Relaxed structures from a DFT study of Se on P's site at the In core of the 90° Shockley partial in InP (F-43m)

They can include metastable forms and reference structures, such as a clean host or a free molecule. Learned potentials proposed many of the starting structures, and made any amorphous part.

The defect in the dipole's cell (In288P287Se, charge +2, net moment 1 μB), relaxed in r2SCAN:
576
Lattice="20.4103 -20.5032 0.021 22.9027 20.5032 -0.0398 0 0 16.707" pbc="T T T"
P 11.416 -10.674 0.023
P 28.302 -7.256 0
In 8.949 -6.393 0.018
In 30.702 -6.423 0.022
P 30.782 -3.859 0.008
P 37.695 -3.927 -0.001
P 8.855 -3.819 0.017
In 3.962 -2.979 0.009
In 1.107 0.43 0.004
In 8.034 0.505 0.04
P 36.878 2.934 -0.007
P 22.072 2.994 -0.013
In 17.381 3.908 -0.005
In 24.491 3.871 -0.016
P 17.439 6.447 0.003
P 24.598 6.425 -0.008
P 31.88 6.358 0.038
In 34.305 7.243 -0.007
In 19.833 7.288 -0.006
In 27.02 7.267 -0.001
P 12.647 9.801 -0.015
P 19.841 9.836 0.002
P 27.053 9.829 -0.006
In 15.043 10.635 0.031
In 22.237 10.696 -0.01
In 29.472 10.679 0.008
P 29.439 13.246 -0.014
P 22.184 13.253 -0.016
In 17.393 14.029 -0.005
In 24.587 14.104 -0.021
In 19.641 17.494 -0.031
P 3.54 -0.439 0.072
In 31.864 3.779 0.112
P 15.007 13.18 0.087
In 14.583 0.599 0.173
In 33.186 -3.084 0.288
P 33.934 -0.614 0.902
In 12.145 0.624 1.525
P 36.007 -0.628 1.742
In 12.68 -6.339 2.042
P 12.779 -3.747 1.966
P 30.047 -0.494 2.003
In 40.853 0.448 2.042
In 25.391 0.451 1.988
P 11.408 3.036 2.021
In 13.776 3.955 2.045
In 9.058 7.297 2.028
P 17.625 -17.508 2.09
In 20.032 -16.647 2.097
P 19.911 -14.094 2.094
P 27.076 -14.04 2.07
In 15.028 -13.275 2.098
In 22.314 -13.237 2.094
P 15.037 -10.694 2.094
P 22.284 -10.681 2.088
P 29.447 -10.67 2.074
In 31.856 -9.887 2.086
In 10.213 -9.778 2.116
In 17.464 -9.833 2.094
In 24.68 -9.812 2.089
P 31.844 -7.353 2.091
P 17.521 -7.263 2.098
P 24.719 -7.259 2.084
P 10.232 -7.186 2.104
In 19.948 -6.409 2.09
In 27.119 -6.415 2.084
P 27.225 -3.858 2.073
P 5.229 -3.815 2.105
P 20.102 -3.846 2.093
In 36.516 -3.141 2.102
In 22.528 -2.966 2.077
In 29.622 -3.035 2.092
In 7.647 -2.923 2.149
In 15.307 -2.934 2.057
P 15.911 -0.441 2.106
P 22.949 -0.425 2.053
In 4.773 0.438 2.144
In 18.289 0.433 2.096
P 4.384 2.981 2.073
P 18.508 2.986 2.079
P 25.705 2.997 2.061
In 35.543 3.716 2.079
In 28.162 3.826 2.071
In 6.729 3.927 2.051
In 20.904 3.862 2.079
P 35.506 6.314 2.069
P 21.004 6.416 2.083
P 28.24 6.394 2.081
P 13.836 6.481 2.08
In 30.674 7.235 2.132
In 16.245 7.271 2.09
In 23.406 7.285 2.082
P 16.244 9.813 2.114
P 23.437 9.843 2.081
P 30.703 9.818 2.096
In 18.636 10.667 2.092
In 25.847 10.699 2.081
P 18.587 13.217 2.093
P 25.813 13.262 2.071
In 20.972 14.088 2.076
In 28.227 14.123 2.079
P 20.841 16.643 2.058
In 23.227 17.512 2.05
P 22.853 20.059 2.053
In 34.226 -6.534 2.222
P 33.031 2.884 2.25
P 7.248 -0.377 2.263
P 34.166 -3.998 2.41
In 32.351 0.416 2.649
P 12.337 -0.449 3.876
In 28.829 0.431 4.037
In 37.085 0.426 3.991
In 11.627 -2.911 4.103
P 26.442 -0.435 4.128
P 39.567 -0.438 4.056
P 14.922 2.977 4.111
P 36.849 2.969 4.149
P 7.867 3.113 4.145
In 39.287 3.836 4.131
In 10.246 3.967 4.114
P 10.253 6.498 4.117
P 24.444 16.65 4.142
In 19.64 17.526 4.133
P 21.229 -17.519 4.184
In 23.622 -16.654 4.19
P 16.275 -14.108 4.18
P 23.505 -14.102 4.181
In 18.694 -13.249 4.18
In 25.892 -13.235 4.178
P 11.42 -10.686 4.196
P 18.677 -10.689 4.178
P 25.851 -10.688 4.175
In 28.248 -9.863 4.168
In 13.835 -9.788 4.175
In 21.089 -9.831 4.176
P 21.14 -7.272 4.174
P 28.248 -7.323 4.172
P 13.869 -7.2 4.16
In 30.66 -6.586 4.185
In 16.318 -6.379 4.18
In 23.544 -6.399 4.171
In 9.026 -6.256 4.195
P 30.64 -4.064 4.164
P 37.706 -3.902 4.203
P 16.439 -3.81 4.189
P 23.686 -3.843 4.165
P 9.063 -3.642 4.201
In 3.942 -2.992 4.187
In 18.91 -2.973 4.177
In 26.092 -2.981 4.16
P 3.561 -0.446 4.196
P 19.366 -0.439 4.22
In 1.145 0.436 4.16
In 14.731 0.41 4.181
In 21.8 0.442 4.17
P 29.354 2.95 4.182
P 22.081 2.992 4.164
In 17.314 3.843 4.153
In 24.503 3.861 4.153
P 31.876 6.35 4.243
P 17.407 6.396 4.176
P 24.612 6.422 4.163
In 34.307 7.228 4.164
In 12.649 7.308 4.163
In 19.806 7.257 4.168
In 27.033 7.281 4.165
P 12.64 9.84 4.172
P 19.828 9.81 4.175
P 27.077 9.85 4.164
In 15.051 10.623 4.209
In 22.224 10.681 4.169
In 29.499 10.725 4.175
P 22.177 13.238 4.163
P 29.507 13.31 4.159
In 17.396 14.047 4.187
In 24.578 14.094 4.158
In 31.848 3.77 4.333
P 15.027 13.159 4.263
In 8.357 0.605 4.394
In 32.927 -3.122 4.489
P 32.251 -0.633 5.127
In 10.86 0.624 5.623
P 30.172 -0.629 5.947
P 36.123 -0.502 6.136
In 40.82 0.433 6.146
In 29.584 -3.122 6.238
In 25.357 0.464 6.245
P 18.473 2.981 6.25
P 11.424 3.06 6.17
In 20.888 3.848 6.247
In 13.803 3.893 6.186
In 28.127 3.857 6.244
P 13.834 6.435 6.234
In 9.06 7.293 6.22
P 25.804 13.243 6.244
In 20.973 14.096 6.248
In 28.217 14.1 6.242
P 20.837 16.654 6.225
In 23.224 17.522 6.227
P 22.854 20.072 6.194
P 17.6 -17.519 6.262
In 20.016 -16.66 6.268
P 19.9 -14.104 6.271
P 27.081 -14.055 6.276
In 15.071 -13.231 6.27
In 22.305 -13.247 6.269
P 15.054 -10.664 6.259
P 22.276 -10.69 6.267
P 29.449 -10.669 6.26
In 31.852 -9.866 6.287
In 10.214 -9.78 6.282
In 17.479 -9.821 6.264
In 24.672 -9.821 6.26
P 17.531 -7.258 6.257
P 24.706 -7.27 6.261
P 31.844 -7.329 6.298
P 10.23 -7.188 6.279
In 19.956 -6.408 6.261
In 27.108 -6.444 6.263
In 12.67 -6.326 6.266
P 20.107 -3.851 6.255
P 27.19 -3.892 6.259
P 5.207 -3.846 6.265
P 12.743 -3.736 6.271
In 22.532 -2.974 6.256
In 36.508 -3.048 6.275
In 7.613 -2.933 6.268
In 15.247 -2.947 6.297
P 7.036 -0.433 6.342
P 22.946 -0.435 6.261
In 4.652 0.435 6.317
In 18.151 0.437 6.291
P 4.385 2.987 6.263
P 25.685 3.007 6.252
In 35.636 3.84 6.279
In 6.749 3.904 6.26
P 20.995 6.405 6.256
P 28.229 6.416 6.262
P 35.555 6.401 6.254
In 16.233 7.26 6.262
In 23.402 7.271 6.25
In 30.661 7.262 6.307
P 16.242 9.803 6.295
P 23.432 9.829 6.255
P 30.698 9.837 6.271
In 18.637 10.654 6.263
In 25.844 10.682 6.252
P 18.595 13.203 6.265
In 34.237 -6.524 6.366
P 15.677 -0.403 6.386
P 33.216 2.939 6.431
P 34.191 -3.982 6.485
In 33.844 0.464 6.822
P 10.7 -0.42 8.039
In 29.129 0.438 8.19
In 37.362 0.402 8.168
In 25.885 -13.189 8.345
P 25.871 -10.644 8.348
In 28.273 -9.809 8.344
P 13.896 -7.242 8.329
P 16.483 -3.85 8.347
P 23.695 -3.835 8.346
In 18.933 -2.995 8.348
In 26.103 -2.957 8.341
In 11.291 -2.932 8.269
P 19.352 -0.456 8.342
P 39.749 -0.454 8.28
P 26.639 -0.429 8.258
In 21.765 0.445 8.329
P 36.877 2.934 8.346
P 7.938 2.998 8.327
P 22.064 2.992 8.339
P 29.388 2.978 8.31
P 14.946 3.14 8.331
In 39.29 3.849 8.325
In 10.286 3.925 8.265
In 17.367 3.897 8.341
In 24.487 3.87 8.338
P 24.595 6.423 8.345
P 10.255 6.46 8.303
In 34.304 7.243 8.347
In 12.655 7.269 8.322
In 19.825 7.28 8.346
P 12.649 9.803 8.338
P 27.053 9.829 8.347
In 22.234 10.692 8.343
P 22.182 13.249 8.338
P 29.445 13.25 8.339
In 17.394 14.029 8.348
In 24.586 14.102 8.332
P 24.457 16.659 8.315
In 19.641 17.494 8.322
P 21.218 -17.52 8.358
In 23.609 -16.65 8.362
P 16.279 -14.096 8.362
P 23.508 -14.094 8.357
In 18.698 -13.24 8.361
P 11.415 -10.674 8.376
P 18.675 -10.679 8.357
In 13.842 -9.816 8.353
In 21.088 -9.824 8.355
P 21.139 -7.263 8.354
P 28.303 -7.258 8.353
In 8.955 -6.372 8.368
In 16.336 -6.41 8.35
In 23.547 -6.395 8.351
In 30.703 -6.424 8.374
P 30.783 -3.86 8.361
P 37.695 -3.928 8.352
P 8.866 -3.805 8.367
In 3.962 -2.982 8.36
P 3.537 -0.444 8.416
In 1.107 0.43 8.354
In 8.25 0.44 8.393
P 17.426 6.437 8.353
P 31.88 6.358 8.392
In 27.018 7.267 8.352
P 19.836 9.83 8.355
In 15.044 10.636 8.383
In 29.472 10.683 8.361
P 15.007 13.181 8.44
In 14.658 0.634 8.491
In 31.865 3.779 8.466
In 33.186 -3.084 8.641
P 33.935 -0.614 9.256
In 11.95 0.63 9.962
P 36.008 -0.628 10.095
P 12.745 -3.748 10.292
In 25.386 0.449 10.341
P 17.623 -17.509 10.443
In 20.031 -16.647 10.447
P 19.91 -14.094 10.446
P 27.077 -14.046 10.419
In 22.313 -13.237 10.443
P 15.037 -10.695 10.446
P 22.284 -10.681 10.44
P 29.447 -10.667 10.429
In 31.857 -9.888 10.44
In 17.464 -9.833 10.448
In 24.681 -9.813 10.439
P 31.845 -7.353 10.445
P 24.72 -7.26 10.437
In 19.948 -6.41 10.443
In 27.12 -6.417 10.437
In 12.668 -6.334 10.384
P 27.227 -3.86 10.427
P 20.101 -3.848 10.445
In 15.26 -2.969 10.409
In 22.527 -2.968 10.43
In 29.624 -3.036 10.445
P 30.05 -0.496 10.357
P 22.941 -0.427 10.407
In 18.249 0.44 10.435
In 40.849 0.447 10.393
P 4.39 2.982 10.424
P 18.49 2.987 10.43
P 25.703 2.995 10.413
P 11.413 3.081 10.381
In 35.543 3.716 10.433
In 28.16 3.825 10.424
In 6.741 3.918 10.381
In 20.896 3.86 10.429
In 13.784 3.974 10.431
P 35.506 6.314 10.422
P 20.997 6.413 10.436
P 28.238 6.392 10.434
P 13.836 6.494 10.435
In 9.055 7.3 10.379
In 16.248 7.275 10.446
In 23.402 7.283 10.435
P 23.434 9.841 10.434
P 30.701 9.817 10.449
In 18.637 10.667 10.445
In 25.845 10.697 10.434
P 18.586 13.217 10.446
P 25.812 13.259 10.425
In 20.972 14.087 10.429
In 28.226 14.122 10.429
P 20.84 16.643 10.411
In 23.226 17.511 10.403
P 22.847 20.057 10.399
In 15.028 -13.276 10.452
In 10.21 -9.779 10.469
P 17.52 -7.263 10.45
P 10.226 -7.187 10.456
P 5.225 -3.818 10.459
In 36.516 -3.141 10.455
In 7.642 -2.924 10.485
P 15.836 -0.452 10.469
In 4.779 0.439 10.471
In 30.673 7.234 10.485
P 16.245 9.815 10.467
In 34.226 -6.534 10.575
P 7.246 -0.379 10.577
P 33.032 2.884 10.603
P 34.167 -3.998 10.763
In 32.353 0.416 11.004
P 12.377 -0.474 12.243
In 37.086 0.426 12.345
In 11.611 -2.94 12.44
P 39.568 -0.438 12.41
In 28.829 0.431 12.389
P 21.225 -17.519 12.534
In 23.617 -16.652 12.533
P 16.275 -14.108 12.534
P 23.503 -14.101 12.532
In 18.694 -13.25 12.533
In 25.889 -13.232 12.522
P 11.419 -10.686 12.548
P 18.677 -10.689 12.53
P 25.85 -10.686 12.526
In 28.247 -9.862 12.522
In 13.835 -9.788 12.526
In 21.089 -9.832 12.529
P 21.141 -7.273 12.526
P 28.248 -7.323 12.527
P 13.867 -7.199 12.502
In 30.661 -6.587 12.539
In 16.316 -6.379 12.532
In 23.545 -6.4 12.523
In 9.023 -6.263 12.547
P 30.641 -4.065 12.518
P 16.433 -3.807 12.534
P 23.687 -3.844 12.517
P 9.052 -3.645 12.55
In 3.939 -2.992 12.537
In 18.905 -2.973 12.525
In 26.093 -2.983 12.512
P 3.549 -0.446 12.52
P 26.442 -0.436 12.479
In 1.135 0.435 12.503
In 21.775 0.442 12.514
P 29.353 2.949 12.535
P 14.93 2.995 12.483
P 22.075 2.99 12.512
P 36.849 2.969 12.502
P 7.863 3.137 12.499
In 39.287 3.835 12.484
In 17.327 3.851 12.521
In 24.499 3.859 12.503
In 10.247 3.987 12.496
P 17.408 6.402 12.533
P 24.61 6.421 12.515
P 10.253 6.511 12.475
In 34.307 7.227 12.517
In 12.654 7.311 12.526
In 19.807 7.259 12.526
In 27.031 7.279 12.518
P 12.641 9.843 12.527
P 19.828 9.812 12.529
P 27.076 9.849 12.517
In 22.224 10.681 12.523
In 29.497 10.723 12.528
P 22.176 13.238 12.516
P 29.504 13.308 12.512
In 17.396 14.047 12.541
In 24.577 14.093 12.51
P 24.442 16.65 12.496
In 19.64 17.527 12.487
P 37.706 -3.902 12.557
P 19.327 -0.433 12.562
In 14.742 0.442 12.58
P 31.876 6.35 12.596
In 15.053 10.624 12.564
P 15.028 13.159 12.617
In 8.267 0.619 12.713
In 31.848 3.77 12.686
In 32.927 -3.122 12.842
P 32.252 -0.633 13.481
In 10.795 0.678 13.833
P 30.172 -0.629 14.3
P 36.125 -0.501 14.491
In 40.821 0.432 14.5
P 11.437 3.045 14.537
P 22.857 20.073 14.547
P 17.6 -17.519 14.615
In 20.015 -16.66 14.62
P 19.9 -14.104 14.624
P 27.073 -14.038 14.627
In 15.071 -13.231 14.623
In 22.305 -13.247 14.622
P 15.054 -10.663 14.611
P 22.276 -10.69 14.62
P 29.448 -10.667 14.615
In 31.852 -9.865 14.643
In 10.215 -9.783 14.635
In 17.48 -9.821 14.616
In 24.671 -9.822 14.613
P 17.532 -7.258 14.607
P 24.706 -7.27 14.615
P 10.231 -7.19 14.632
In 19.957 -6.407 14.612
In 27.108 -6.444 14.617
In 12.677 -6.341 14.612
P 27.19 -3.891 14.613
P 5.205 -3.846 14.62
P 20.107 -3.849 14.602
P 12.759 -3.739 14.605
In 29.583 -3.122 14.591
In 22.532 -2.973 14.606
In 36.508 -3.048 14.629
In 7.613 -2.939 14.616
P 22.938 -0.433 14.601
In 4.603 0.433 14.649
In 25.351 0.464 14.591
P 4.37 2.988 14.612
P 18.485 2.982 14.61
P 25.683 3.007 14.603
In 20.895 3.849 14.602
In 35.637 3.84 14.632
In 6.721 3.927 14.603
In 13.828 3.882 14.584
In 28.125 3.856 14.595
P 13.833 6.428 14.594
P 20.999 6.406 14.61
P 28.228 6.415 14.614
P 35.555 6.401 14.608
In 9.058 7.296 14.581
In 16.232 7.258 14.625
In 23.404 7.272 14.604
P 23.433 9.831 14.608
P 30.698 9.836 14.624
In 18.636 10.654 14.618
In 25.844 10.682 14.605
P 18.594 13.203 14.619
P 25.803 13.244 14.597
In 20.973 14.096 14.601
In 28.215 14.099 14.594
P 20.837 16.655 14.579
In 23.224 17.523 14.581
P 31.844 -7.329 14.652
In 34.237 -6.524 14.721
In 15.27 -2.93 14.651
P 6.986 -0.44 14.664
In 18.142 0.44 14.661
In 30.66 7.261 14.66
P 16.241 9.802 14.65
P 34.191 -3.982 14.839
P 15.679 -0.391 14.769
P 33.217 2.939 14.785
In 33.845 0.464 15.176
Se 10.544 -0.473 16.355
In 29.126 0.438 16.541
In 37.364 0.403 16.523
In 11.314 -3.104 16.636
P 39.753 -0.453 16.635
P 26.635 -0.427 16.607
In 10.293 3.909 16.636
P 21.214 -17.521 16.712
In 23.603 -16.649 16.719
P 16.28 -14.095 16.716
P 23.505 -14.093 16.712
In 18.699 -13.24 16.715
In 25.881 -13.185 16.704
P 18.675 -10.678 16.71
P 25.869 -10.641 16.704
In 13.843 -9.816 16.706
In 21.089 -9.823 16.709
In 28.272 -9.807 16.7
P 21.138 -7.262 16.706
P 13.898 -7.241 16.684
In 16.34 -6.41 16.703
In 23.546 -6.394 16.704
P 16.494 -3.852 16.697
P 23.693 -3.833 16.698
In 18.942 -2.99 16.7
In 26.101 -2.955 16.694
P 19.372 -0.455 16.693
In 21.776 0.447 16.679
P 7.915 3.047 16.676
P 29.387 2.979 16.663
P 14.998 3.112 16.691
In 39.292 3.849 16.679
P 10.253 6.448 16.655
In 12.653 7.265 16.681
P 24.457 16.662 16.669
